First-principles data

HSE06-D3(BJ)//r²SCAN+rVV10 run on AlN(0001) fully covered by NH2 and NH3 in a 3:1 ratio, one per top Al site, reaction MoCl5 → MoCl4(NH)* + Cl* (in which its Mo-Cl bond parts, with what it took from the surface in brackets), lateral cell area: 1.00 nm² (remark: not checked against measurements; other bonds change too; the polar slab has an unscreened field) finished: energy of the adsorbed products relative to the separated reactants, with surface annealing = -3.21 eV
HSE06 on r²SCAN geometries run on Ga2O3 in the amorphous phase, Ga atom (bonded to 5 O; 2.45 Å from the defect) at interstitial H (charge -1; as a hydroxyl; nearest metals Ga at 2.4 Å, Ga at 2.7 Å, Ga at 3.6 Å, Ga at 3.7 Å and Ga at 3.7 Å) (remark: such values missed their lab check; a learned potential made the glass; metals trap two of the electrons, and in HSE06 such forms are almost never as stable as charge +1) finished: nuclear quadrupole coupling constant C_Q of ⁷¹Ga = 9.5 MHz
transition-state theory on rev-vdW-DF2//r²SCAN+rVV10 run on bare Ru(0001), tetrakis(dimethylamido)titanium adsorbed on a full inhibitor layer of (dimethylamino)trimethylsilane (bound by SiMe3(NMe2) → SiC5H14N* + ½ H2; 1.9 per nm²), less one molecule per cell,, 1.57 nm² cell (remark: not checked against measurements; with estimated vibrations) finished: Arrhenius E_a for molecular desorption at 250 °C = 1.41 eV, common logarithm of k_des in s⁻¹ for the molecularly adsorbed species leaving intact at 150 °C = 7.0, common logarithm of k_des in s⁻¹ for the molecularly adsorbed species leaving intact at 250 °C = 10.2, common logarithm of k_des in s⁻¹ for the molecularly adsorbed species leaving intact at 350 °C = 12.4
PBE0-D3(BJ) run on gas-phase reaction Ti(OiPr)4 + SiH4 → TiH(OiPr)3 + SiH3(OiPr) finished: modulus of the imaginary harmonic frequency of the transition structure = 211 cm^-1, internuclear distance of the partially broken Si-H bond in the activated complex = 1.607 Å, internuclear distance of the partially broken Ti-O bond in the activated complex = 2.003 Å, r‡(Ti···H), forming = 1.943 Å, r‡(O···Si), forming = 1.842 Å
PBE0-D3(BJ)//ωB97X-D3(BJ) run on the gas-phase ion-pair formation e⁻ + Al(tBu)2 → Al(tBu)⁺ + tBu⁻ + e⁻ (remark: not checked against measurements) finished: 0 K thermochemical limit for the reaction = 8.41 eV
PBEsol on r²SCAN geometries run on Cu interstitial in a-Zr61Ni39, starting positions at the largest voids, after relaxation, mean over sites (remark: the same calculation in r2SCAN missed its lab check; a learned potential made the glass; some hops end in hardly any well; single hops understate the barrier to diffusion) finished: activation energy of the lowest-barrier elementary jump = 0.57 eV
ωB97M-V/C-PCM//B3LYP-D4 run on the aqueous oxidation of the Si-H bond of SiH2F-H by HO2⁻, 3 further explicit waters, etchant at 1 mol/L, multistep oxidation (remark: this method missed its lab check; in ωB97M-V/SMD it lies below a neighboring minimum, so is no barrier from that side) finished: Gibbs free energy of the first transition state (Si-O bond formation) relative to the separated reactants at 25 °C = 23.3 kJ mol⁻¹
DFT (r2SCAN) run on amorphous mixed oxide of indium, gallium and zinc in the atomic proportions 4:2:3, O atom (bonded to 1 In, 2 Ga and 1 Zn at 1.85 to 2.32 Å), defect-free, melt-quenched sample 1 (remark: such values missed their lab check; a learned potential made the glass) finished: ¹⁷O quadrupole coupling constant (C_Q) = 3.85 MHz, η (EFG) = 0.56
PBEsol + Kubo-Greenwood run on Al3Lu (No. 221), lutetium atoms randomly occupying aluminum lattice sites, 5.8 defects per 100 lattice sites, i.e. 8% of the Al sublattice, static lattice, directionally averaged (remark: not checked against measurements) finished: electrical resistivity in the T → 0 limit = 70.9 uOhm cm, residual resistivity per unit defect concentration = 12 μΩ cm per % of sites
DFT (r2SCAN) run on W on In's site with added H near the interface of amorphous Al2O3 on bixbyite In2O3(001), 3.7 Å into the bixbyite In2O3 from interface 1 (remark: one site in one model; one charge is only metastable; the passivant doesn't stay bonded at the defect; the same calculation in HSE06 missed its lab check) finished: +3/+2 transition level above the VBM of bixbyite In2O3 = 2.13 eV, +2/+1 transition level above the VBM of bixbyite In2O3 = 2.36 eV
scalar-relativistic r²SCAN run on pair of neutral Y and In atoms in vacuum, μ < 0 if In is δ−, lowest-energy electronic solution found finished: dipole at 1.3 Å internuclear separation = -6.68 D, dipole at 1.4 Å internuclear separation = -5.98 D, dipole at 1.5 Å internuclear separation = -7.59 D, dipole at 1.6 Å internuclear separation = -7.37 D, dipole at 1.8 Å internuclear separation = -3.12 D, dipole at 2 Å internuclear separation = -2.54 D
rev-vdW-DF2 run on dissociation of adsorbed HCHO into adsorbed CH2 and O on the Ni/Si-terminated NiSi(111) surface (remark: this method missed its lab check) finished: activation barrier relative to the adsorbed reactant = 0.77 eV, transition-state energy referenced to the vapour-phase reactant = -1.47 eV
DFT-PBEsol run on L21 Ni2TaAl, relaxed using the r2SCAN functional (remark: the lattice has imaginary phonons at 295 K in one or more functionals) finished: v_F (Fermi-surface average) = 4.08 ×10⁵ m/s
DFT-PBEsol run on cation-codoped polar orthorhombic HfO2 containing Lu (6.25% of cation sites) and Nb (6.25% of cation sites), fully relaxed Hf28Lu2Nb2O64 supercell, one special quasi-random structure finished: tr(ε^S)/3 (static, relative) = 23.3, ε_a at fixed strain (static, long axis) = 20.8, ε_22^S (static) = 25.9, static relative permittivity ε_r along the polar c-axis at constant strain = 23.1
RPBE on r²SCAN geometries run on an extra Au atom in amorphous TaN, relaxed from the largest voids, mean over sites (remark: not checked against measurements; a learned potential made the glass) finished: solution energy with respect to elemental bulk Au = 0.89 eV
r²SCAN with semicore states run on reduced-density amorphous InGaZnO4 (ρ = 5.24 g cm⁻³), O atom (bonded to 2 In, 1 Ga and 1 Zn at 1.87 to 2.39 Å), defect-free, melt-quenched sample 6 (remark: such values missed their lab check; a learned potential made the glass) finished: ¹⁷O quadrupole coupling constant (C_Q) = -3.70 MHz
r²SCAN+rVV10 run on tetragonal (P42/nmc) ZrO2 with Al on 12.5% of the cation sites and compensating vacancies on 3.12% of the O sites, with the dopants filling adjacent cation planes in turn, normal to the polar phase's b axis, stress-free, Zr28Al4O62 cell finished: mean Z* of Al = 3.22 e, mean Z* of Zr = 5.31 e, mean Z* of O = -2.61 e
r²SCAN + T-matrix and Boltzmann transport run on zincblende indium phosphide (No. 216), substitutional Pt impurity at the In site, charge state -1, free-carrier scattering neglected, defect concentration 1 × 10²⁰ cm⁻³, T = 300 K, RTA (remark: this method missed its lab check on dopants that give free carriers; the defect's scattering is probably a little low; rough, as its electronic state depends on the k-points) finished: frequency below which phonons contribute 50% of κ_L = 0.89 THz, Λ_ph at 50% cumulative κ_ph = 390 nm
CCSD(T)//ωB97X-D3(BJ) run on gas-phase dissociative ionization e⁻ + GeH3(SMe) → GeH2(SMe)⁺ + H + 2 e⁻ (remark: not checked against measurements) finished: 0 K thermochemical limit for the reaction = 10.47 eV
RPBE + defect scattering theory run on Al3Nb (I4/mmm), Mg on Al's site, the 4d Al site, D022 structure (remark: not checked against measurements; only the initial slope, as a whole at.% may add far less; may not be converged with the cell's size) finished: orientationally averaged specific residual resistivity (dilute limit) = 15.8 μΩ cm per at.%
DFT (r2SCAN) run on In2O3 (Ia-3) with Ta on 3.12% of the In sites (9.5×10²⁰ cm⁻³), periodic array of neutral dopants, site beside 6 O, at the undoped r2SCAN lattice, site symmetry 2, no spin-orbit coupling (remark: not checked against measurements; another form is close in energy, and other methods may prefer it) finished: E_F − E_C (rigid-band approximation, undoped host at the same electron concentration) = 1.691 eV, rigid-band density of states at the Fermi level of the undoped host at the same electron concentration = 2.4e+21 per eV per cm³
r²SCAN-D4/SMD//B3LYP-D4 run on formation of Ga(OH)3(H2O) and InF(OH)2(H2O) from HF and In(OH)2(OGa(OH)2(H2O))(H2O) in aqueous solution, undissociated solutes at 1 mol L⁻¹ in pure water, no explicit solvent molecules (remark: checked against only a few measurements; the continuum hydrates HF too weakly) finished: free energy of reaction ΔG_r (T = 25 °C) = -4.2 kJ mol⁻¹
B2GP-PLYP-D3(BJ)//ωB97X-D3(BJ) run on F-atom loss on electron ionization of gaseous PdF3 (products: PdF2⁺ + F + 2 e⁻) (remark: not checked against measurements; a ground state's spin is unsure) finished: 0 K thermochemical limit for the reaction = 13.27 eV
r²SCAN + SOC + Boltzmann transport with a constant mean free path run on Ca3Ni4Ga4 (No. 217), relaxed using the r2SCAN functional (remark: the same calculation in r2SCAN missed its lab check) finished: initial slope dρ_H/dB of the ordinary Hall resistivity at 295 K (negative if electron-like) = -3.33 ×10⁻¹⁰ m³/C
HSE06 on r²SCAN geometries run on bulk SiGe (F-43m) in which P substitutes for 6.25% of the Si (N_P = 1.5×10²¹ cm⁻³), periodically doped ordered alloy, neutral impurities, r2SCAN cell parameters from before doping, excluding SOC (remark: this method missed its lab check) finished: calculated electron-induced band gap change in the pristine host (jellium model, equal carrier density) = -0.057 eV
DD-PBE0 run on one added water molecule (whole or as two hydroxyls) in amorphous In-Ga oxide (In:Ga = 1:5), at a site beside a void where it rests at charge 0 as two hydroxyls, with O bonded to Ga at 1.89 Å, In at 2.20 Å, Ga at 2.26 Å, and O bonded to Ga at 1.93 Å, Ga at 1.94 Å, Fermi level at the conduction band minimum, against water vapour (remark: a learned potential made the glass; not checked against measurements, and a related check on crystals missed; without dispersion; one site in one model) finished: formation energy in charge state 0 = -0.82 eV
HSE06-D3(BJ)//r²SCAN+rVV10 run on HfO2 (amorphous, bare surface), full inhibitor layer of aniline (bound by aniline → C6H6N* + H*), 1.7 molecules per nm² in a 1.19 nm² surface cell (remark: r2SCAN+rVV10 missed its lab check on layers' densities and losses; one patch of a glass that a learned potential made) finished: mean energy of reaction per molecule = -2.21 eV, reaction energy of re-inserting the least stable molecule into the layer = -2.48 eV
DFT (r2SCAN) run on niobium (No. 229), glide on (112) with slip vector 1/2[11-1] (remark: not checked against measurements) finished: unstable SFE with out-of-plane relaxation only = 791 mJ/m², fractional slip displacement at the energy maximum, relaxed only along the plane normal = 0.47, maximum restoring stress, relaxation along the plane normal only = 10.40 GPa
r²SCAN+rVV10 run on wurtzite GaN with Be on 8.33% of the cation sites and Ge on 8.33% of the cation sites, stress-free, one quasi-random Ga40Be4Ge4N48 cell finished: crystallographic density = 5.969 g cm⁻³, effective polar phonon frequency perpendicular to c = 558 cm^-1, effective frequency of polar phonons polarised along c = 530 cm^-1
hybrid DFT (HSE06) run on Re on Mo's site beside an adatom of H in free-standing monolayer 2H-MoSe2 (remark: the defect holds the carrier little better than the perfect sheet does; the carrier is lower when delocalised; the same atoms are lower as another defect; such values missed their lab check) finished: E(0/-1) - E_VBM = 2.29 eV, E_CBM - E(0/-1) = -0.31 eV, charge-state transition energy E(0/-1) on the absolute vacuum scale = -3.43 eV
HSE06 + Boltzmann transport with a constant mean free path run on Nb3Te4 (No. 176), relaxed using the r2SCAN functional (remark: the same calculation in r2SCAN missed its lab check; without dispersion, so weakly bound layers or chains may lie too far apart; so anisotropic that a polycrystal's value can lie far from the mean; numerically unsure, as it hardly conducts in one direction) finished: apparent carrier concentration from the magnitude of the mean Hall coefficient at 295 K = 0.0876 ×10²² cm⁻³
BEEF-vdW on rescaled rev-vdW-DF2 geometries run on Ta in place of one Cu atom 4.1 Å below the Cu(111) surface (remark: the same calculation in rev-vdW-DF2 missed its lab check on pure metals) finished: substitutional formation energy E_form (Ta supplied by solid tantalum, Cu removed to solid copper) = 1.26 eV